According to rev-vdW-DF2, Ru(10-15) with adsorbed CH2CC (remark: this method missed its lab check) has an E_f (vs. CH4(g), H2(g)) of 2.10 eV.

At the r²SCAN+rVV10//rev-vdW-DF2 level, Al(CH3CH(CH2)CH3) adsorbed on Al-terminated Al3Ti(110) (remark: the same calculation in rev-vdW-DF2 missed its lab check) shows a formation energy, ΔE_form, using solid Al, CH4 gas and H2 gas as references of 2.05 eV.

At the rev-vdW-DF2 level, CFC(O)CCO adsorbed on Cu(111) (remark: this method missed its lab check) shows a formation energy (gas-phase reference states: H2O, CH4, HF, H2) of 8.70 eV.

According to r²SCAN+rVV10//rev-vdW-DF2, Mo(111) with adsorbed MoBr2 (remark: the same calculation in rev-vdW-DF2 missed its lab check) has a formation energy, ΔE_form, using solid Mo, HBr gas and H2 gas as references of -4.83 eV.

According to rev-vdW-DF2, Ir(111) with adsorbed SiC(CH3)(NCH3)2 (remark: this method missed its lab check) has a formation energy (gas-phase reference states: CH4, NH3, SiH4, H2) of 3.82 eV.

According to RPBE//rev-vdW-DF2, AlClI adsorbed on Al/Ir-terminated IrAl(110) (remark: the same calculation in rev-vdW-DF2 missed its lab check; some starts fell apart, so it may be short-lived) has an E_f (vs. Al(s), HCl(g), HI(g), H2(g)) of -3.47 eV.

According to r²SCAN+rVV10//rev-vdW-DF2, C2 adsorbed on the (100) face of CoSi terminated by both cobalt and silicon and already bearing 15.4 silicon adatoms per square nanometer (1.17 nm² cell) (remark: the same calculation in rev-vdW-DF2 missed its lab check on clean surfaces; the surface itself rearranges; the slab's lower magnetic state isn't used) has an E_f (vs. CH4(g), H2(g)) of 3.91 eV and a ΔΔE_ads vs. clean surface (positive = weaker binding) of -0.22 eV.

According to HSE06 hybrid DFT, extra H atom at an interstitial site near the amorphous Al2O3/amorphous InGaZn4O7 interface (3.9 Å into the amorphous InGaZn4O7 from interface 2, bonded to 1 O at charge +1, bonded to 1 In + 1 Zn at charge -1, Fermi level at the VBM of amorphous InGaZn4O7, against H2 molecules) (remark: one site in one model; not checked against measurements) has a formation energy for a defect charge of 0 of 2.32 eV.

At the HISS level, O_i in amorphous InGaZnO4 (at a site where it rests at charge 0 as a peroxide ion, with O bonded to Ga at 1.88 Å, Zn at 2.07 Å, and O bonded to Zn at 2.00 Å, Zn at 2.22 Å, Fermi level at the conduction band minimum, against ½O2) (remark: a learned potential made the glass; not checked against measurements, and a related check on crystals missed; one site in one model) shows an energy of formation for charge state 0 of 1.17 eV.

According to optB88-vdW//rev-vdW-DF2, atomic H adsorbed on Rh(111) precovered with 1.9 acac per nm² (1.57 nm² cell, acac: acetylacetonate) (remark: the same calculation in rev-vdW-DF2 missed its lab check on clean surfaces) has an energy of formation from H2(g) of -0.36 eV.

According to r²SCAN+rVV10//rev-vdW-DF2, SiFI/t-MoSi2(112) (Si-terminated) (remark: the same calculation in rev-vdW-DF2 missed its lab check; some starts fell apart, so it may be short-lived) has a formation energy (gas-phase reference states: HF, SiH4, HI, H2) of -2.77 eV.

At the rev-vdW-DF2 level, Mo(NH3)Cl4 adsorbed on Mo/N-terminated β-Mo2N(001) (remark: this method missed its lab check) shows an E_f (vs. Mo(s), HCl(g), NH3(g), H2(g)) of -7.50 eV.

According to HSE06 hybrid DFT, O at an interstitial site in amorphous In-Zn oxide (In:Zn = 1:3 at. ratio) (mean over 3 sites with 1 In + 3 Zn around the defect's anion, Fermi level at the conduction band minimum, against ½O2) (remark: a learned potential made the glass; not checked against measurements, and a related check on crystals missed) has an energy of formation for charge state -2 of 0.03 eV.

According to HSE06 hybrid DFT, Cl on O's site in amorphous Ga-Zn oxide (Ga:Zn = 1:5) (mean over sites, Fermi level at the conduction band minimum, against ½Cl2 and ½O2) (remark: a learned potential made the glass; not checked against measurements; some of its traps are shallow in r2SCAN, and may ionise in a larger cell) has an energy of formation for charge state -1 of 2.39 eV.

According to RPBE//rev-vdW-DF2, Cu(CH3C(CH2)CH3) adsorbed on Al-terminated θ-CuAl2(001) (remark: the same calculation in rev-vdW-DF2 missed its lab check) has a formation energy, ΔE_form, using solid Cu, CH4 gas and H2 gas as references of 3.60 eV.

According to r2SCAN meta-GGA, an interstitial H2O (molecular or as 2 OH) in a-In-Ga-Zn-O with In:Ga:Zn = 2:3:1 (at a site beside a void where it rests at charge 0 as two hydroxyls, with O bonded to Ga at 2.08 Å, In at 2.20 Å, In at 2.36 Å, and O bonded to In at 2.11 Å, In at 2.22 Å, Fermi level at the conduction band minimum, against water vapour) (remark: a learned potential made the glass; not checked against measurements, and a related check on crystals missed; without dispersion; one site in one model) has an energy of formation for charge state 0 of -0.98 eV.